Task: estimate the r2SCAN+rVV10 result for SiMe3(NHSiMe3) adsorbed on bare bixbyite Y2O3(111) (adsorbed without dissociation, 0.52/nm²).
Answer: shortest bond from adsorbate C to surface Y 2.98 angstrom, shortest bond from adsorbate N to surface Y 2.88 angstrom, length of the shortest N-H···O H-bond, measured from the adsorbate H atom to the acceptor 1.90 angstrom, largest N-H bond length change upon adsorption 0.029 angstrom, largest Si-N bond length change upon adsorption 0.018 angstrom and largest Si-C bond length change upon adsorption 0.016 angstrom